At the BLYP level, η-Ni2Ti4O shows a ΔH_f of -1.1 eV per atom.